Computed values

In3Al2As5 (No. 44) was studied in DFT (LDA) (remark: doubtful: it includes the strain energy of another functional's geometry), where its E_f equals -0.28 eV per atom.